{"formula": "TaSi2", "sg": "P6222", "case": "interstitial S, S takes a site of Si and pushes that atom out, under 1 bar each of H2S and H2, if no compound forms", "xc": "r²SCAN+rVV10 on rescaled r²SCAN geometries", "remark": "not checked against measurements", "common logarithm of the equilibrium S-to-host atom ratio in solid solution at 100 °C": -73.4, "common logarithm of the equilibrium S-to-host atom ratio in solid solution at 400 °C": -41.8, "common logarithm of the equilibrium S-to-host atom ratio in solid solution at 800 °C": -27.0}
{"formula": "InGaZnO₄", "case": "PKA on the O sublattice, layered, Ga/Zn-ordered structure, axes b < a < c, bonded to 3 In and 1 Zn, 182-atom cell at 0 K, kicked about 3° off [010], 43° from pointing at a bonded neighbour, on a line that passes 0.2 Å from the O atom 3.3 Å ahead, one trajectory after a recoil of 14.3 eV", "xc": "r²SCAN molecular dynamics", "remark": "may be off, as a trajectory didn't conserve energy well", "shortest In-In interatomic distance in the supercell during the trajectory [Å]": 3.12, "minimum In–O distance reached in the cell [Å]": 1.66, "minimum In–Zn distance reached in the cell [Å]": 3.19, "shortest O-O interatomic distance in the supercell during the trajectory [Å]": 1.29, "minimum O–Zn distance reached in the cell [Å]": 1.72, "shortest Zn-Zn interatomic distance in the supercell during the trajectory [Å]": 2.98}
{"formula": "MgO", "sg": "Fm-3m", "case": "Ni on Mg's site, net spin 2 μB at charge 0 and 1 μB at charge -1", "xc": "HISS", "remark": "such values missed their lab check", "vertical emission energy for radiative electron capture at charge state 0 [eV]": 0.24, "vertical photoionization energy for electron emission from charge state -1 [eV]": 3.21, "vertical photoluminescence energy for hole capture at charge -1 [eV]": 4.60, "vertical photoionization energy for hole emission from charge state 0 [eV]": 7.57}
{"formula": "B4 ZnO", "case": "P(O), overall spin moment 1 μB when the defect charge is +6, 0 μB when it is +5", "xc": "hybrid DFT (HSE06)", "remark": "it has rearranged away from the named sites; the same atoms are lower as another defect; an unsure charge correction", "(+6/+5) level relative to the valence band maximum [eV]": 0.06, "(+6/+5) level's depth below the conduction band minimum [eV]": 2.48}
{"formula": "diamond-cubic Ge", "case": "Nb(Ge)", "xc": "r²SCAN with HSE06 band edges", "remark": "an unsure finite-size correction; spin-orbit coupling matters here, and is left out; less sure for a partly filled d or f shell; this method missed its lab check", "(0/−1) level relative to the valence band maximum [eV]": 0.15, "(0/−1) level's depth below the conduction band minimum [eV]": 0.60}
{"formula": "TaN", "sg": "No. 187", "case": "vacancy-assisted Cd migration, N sublattice, paired with V_N, rich limits at the elemental references or the onset of spontaneous vacancy formation, other compounds not considered", "xc": "DFT (r2SCAN)", "remark": "this method missed its lab check; may not be converged with the cell's size; a structure wasn't relaxed in its final electronic state; diffusion in real samples may be far faster", "Ta-rich activation energy for diffusion via equilibrium vacancies [eV]": 5.50, "N-rich activation energy for diffusion via equilibrium vacancies [eV]": 8.15}
{"formula": "Si(111), with one Cl on each top Si atom", "case": "Ru atom (in O2Ru; bonded to 2 O, and to Cl of the surface) of reacted RuO4 (split into ClO2Ru (with Cl from the slab, on Si) and 2 × O (on Si)), coverage 0.87 per nm²", "xc": "r²SCAN ΔSCF on r²SCAN+rVV10 geometries", "remark": "its lab check passed, but had no case like this; its calibration, in a metal, may not carry over; other products may be lower; less sure, as electrons probably drifted into a level that the hole pulls down; functionals disagree widely; less sure for a transition metal in a compound", "Ru 3d5/2 binding energy (referenced to the vacuum level of the adsorbate-free surface, calibrated to one measured line) [eV]": 287.74}
{"formula": "zircon-type HfSiO₄", "case": "Al(Si), each chemical potential set to the energy per atom of the pure element", "xc": "hybrid DFT (HSE06)", "remark": "not checked against measurements", "defect formation energy ΔHD,q (q = +1, EF = EV) [eV]": 3.15}
{"formula": "SiHCl₃ adsorbed on a silicon-terminated NiSi₂(111) slab precovered with 8.7 chlorine atoms per nm²", "case": "lateral cell area: 1.15 nm²", "xc": "rev-vdW-DF2", "remark": "the surface itself rearranges", "net adsorbate charge (Bader partitioning of the electron density) [e]": 0.01, "adsorption-induced work function shift Δφ [eV]": -0.25, "wavenumber of the stiffest harmonic adsorbate mode [cm⁻¹]": 2235}
{"formula": "regular O atom near the interface of SiO2 on 4H-SiC(1-100)", "case": "1.3 Å into the amorphous SiO2 from interface 2, total charge +1, reaction: H in a bond of the channel → H on the interface's O", "xc": "r²SCAN + harmonic transition-state theory", "remark": "one path at one site in one model; the bonds that change differ from those named; only H's modes are counted; no tunnelling; not checked against measurements", "kf,H/kf,D at 125 °C": 2.9, "kf,H/kf,D at 400 °C": 2.0, "H/D KIE for the reverse step at 125 °C": 4.0, "H/D KIE for the reverse step at 400 °C": 2.4}
{"formula": "Co interstitial in hydrogenated amorphous silicon carbonitride (a-SiCN:H, 21 at.% H)", "case": "lowest-energy site per supercell, averaged over supercells", "xc": "PBEsol on r²SCAN geometries", "remark": "not checked against measurements; the glass is a bond-switching model; the guest binds to a flaw of the glass in some cells; this method may prefer other sites; inside a band", "(+3/+2) level relative to the valence band maximum [eV]": -0.50, "(+2/+1) level relative to the valence band maximum [eV]": -0.21}
{"formula": "amorphous InZnO_x (In/Zn = 2/1)", "case": "Zn atom (bonded to 4 O; 3.79 Å from the defect) at interstitial H (charge -1; as H on metal; nearest metals In at 1.8 Å, In at 2.1 Å, In at 2.4 Å, Zn at 3.0 Å and Zn at 3.1 Å)", "xc": "HSE06 on r²SCAN geometries", "remark": "such values missed their lab check; a learned potential made the glass; usually not the lowest form at this charge", "⁶⁷Zn NMR quadrupolar coupling parameter C_Q [MHz]": 23.5}
{"formula": "ferroelectric orthorhombic HfO₂", "case": "C(O)-La(Hf), most stable geometry for each charge state", "xc": "DD-r²SCAN", "remark": "not checked against measurements", "lowest eigenvalue of the elastic dipole tensor in charge state -1, with the Fermi level at the VBM (positive for lattice expansion) [eV]": 16.7, "intermediate principal value of the elastic dipole tensor (positive = expansive) for charge state -1, Fermi level at the VBM [eV]": 21.9, "most positive principal value of the elastic dipole tensor for charge state -1, Fermi level pinned at the VBM (positive for an expansive defect) [eV]": 35.5}
{"formula": "the aqueous cleavage of the Si-N bond of SiF3-NHCH3 (a cluster model of SiCN) by HF", "case": "3 further explicit waters, etchant at 1 mol/L, associative path", "xc": "LC-ωPBE-D3(BJ)/SMD//B3LYP-D4", "remark": "this method missed its lab check; the change with temperature is unreliable; ωB97M-V's Si-N barriers are far below those from measured etch rates", "common logarithm of the transition-state theory (TST) rate per bond per second in 1 molar etchant at 80 °C": 0.8}
{"formula": "single F-for-O substitution in an amorphous oxide with cation composition In:Ga:Zn = 3:1:1", "case": "charge +1, as a fluoride ion, with F bonded to In at 2.25 Å, In at 2.26 Å, In at 2.29 Å, In at 2.50 Å", "xc": "DFT (r2SCAN)", "remark": "a learned potential made the glass", "harmonic wavenumber of the highest localised defect vibration (host immobilised) [cm⁻¹]": 340, "Bader charge of that F [e]": -0.81}
{"formula": "rhombohedral Sb2Te3", "sg": "R-3m", "case": "B on Te's site, on the 6c site with 3 Sb neighbours at a mean 3.00 Å", "xc": "r²SCAN+rVV10 with HSE06 band edges", "remark": "a charge may not be stable; a further charge may be stable; this method missed its lab check", "minimum stable charge state [e]": -3}
{"formula": "HfC", "sg": "No. 225", "case": "Taᵢ", "xc": "DFT (r2SCAN)", "q_Bader(Ta) [e]": 1.30, "atomic magnetic moment of tantalum [Bohr magnetons]": 0, "trace of the relaxation volume tensor [Å3]": 29.2, "shortest Ta-C interatomic distance [Å]": 2.01, "shortest Ta-Hf interatomic distance [Å]": 2.48}
{"formula": "rearranged configuration of clean monoclinic ZrO₂(001) after F-for-O substitution (8.4 O nm⁻², 2 F per O)", "case": "reaction O(surface) + 2 HF(g) → 2 F(surface) + H2O(g), A = 1.07 nm² per surface cell", "xc": "RPBE//r²SCAN+rVV10", "remark": "not checked against measurements; a rebuilt layer, which a real surface needn't reach", "mean reaction energy between zero coverage and this coverage [eV]": -1.45, "avg. reaction energy, initial coverage 5.6 nm⁻², final coverage as stated [eV]": -0.89}
{"formula": "GaN (P63mc) with F on 6.25% of the N sites (2.7×10²¹ cm⁻³)", "case": "periodic array of neutral dopants, at the undoped r2SCAN lattice, site symmetry m, no spin-orbit coupling", "xc": "HSE06 on r²SCAN geometries", "remark": "not checked against measurements", "theoretical energy gap of the pure host crystal [eV]": 3.199}
{"formula": "aqueous [Hf(C₅H₇NO₄)(OH)₂(H₂O)₂] complex", "case": "distorted pentagonal bipyramidal, singlet, ligand bound by 1 amine N and 2 carboxyl O; ligand, in any protonation state: L-glutamate", "xc": "B3LYP-D4/C-PCM with no outer waters", "shortest Hf–ligand bond distance among the carboxyl O donors [Å]": 2.119, "length of the longest hafnium–carboxyl oxygen bond [Å]": 2.184, "d(Hf–N_amine) [Å]": 2.419, "shortest bond distance r(Hf–OH) [Å]": 2.002, "longest Hf–O(hydroxide) bond length [Å]": 2.037, "shortest Hf–O(water) distance [Å]": 2.300}
{"formula": "β-Si₃N₄(0001) surface with 6.0 NH₂/nm² and 6.0 NH/nm²", "case": "reaction N-H* + N-Sn(NMe2)3* → (N)2Sn(NMe2)2* + HNMe2 (later ligand exchange; following N-H* + Sn(NMe2)4 → N-Sn(NMe2)3* + HNMe2; the grafted Sn is bonded to one NH of the surface), lateral cell size 1.50 nm²", "xc": "transition-state theory on HSE06-D3(BJ)//r²SCAN+rVV10 with a ωB97M-V cluster correction", "remark": "r2SCAN+rVV10 missed its lab check on barriers; may be largely strain", "decadic logarithm of the unimolecular rate constant in s⁻¹ for barrier crossing at 100 °C": -5.6, "decadic logarithm of the unimolecular rate constant in s⁻¹ for barrier crossing at 200 °C": -1.8, "decadic logarithm of the unimolecular rate constant in s⁻¹ for barrier crossing at 300 °C": 0.7, "decadic logarithm of the unimolecular rate constant in s⁻¹ for barrier crossing at 400 °C": 2.5}
{"formula": "HCHO adsorbed on the (0001) face of ruthenium already covered with 1.9 cyclopentadienyl ligands per square nanometer", "case": "lateral cell area: 1.59 nm²", "xc": "rev-vdW-DF2", "net adsorbate charge (Bader partitioning of the electron density) [e]": -0.63, "adsorption-induced work function shift Δφ [eV]": 0.02, "wavenumber of the stiffest harmonic adsorbate mode [cm⁻¹]": 2443}
{"formula": "Aurivillius-phase SrBi₂Ta₂O₉", "sg": "No. 36", "case": "Kᵢ", "xc": "r²SCAN with HSE06 band edges", "remark": "a lower state may be missing", "most positive thermodynamically stable charge state [e]": 1, "minimum stable charge state [e]": 0.00}
{"formula": "W₅Si₃", "sg": "No. 140", "case": "W₅Si₃-type phase, under pure shear stress on (110) along [001]", "xc": "DFT (r2SCAN)", "shear component of the Cauchy stress at an imposed shear strain of 21% [GPa]": 15.6, "shear component of the Cauchy stress at an imposed shear strain of 24.5% [GPa]": 16.7, "shear component of the Cauchy stress at an imposed shear strain of 25.5% [GPa]": 16.8, "shear component of the Cauchy stress at an imposed shear strain of 26.2% [GPa]": 16.8, "shear component of the Cauchy stress at an imposed shear strain of 27.1% [GPa]": 16.5, "shear component of the Cauchy stress at an imposed shear strain of 28% [GPa]": -0.93}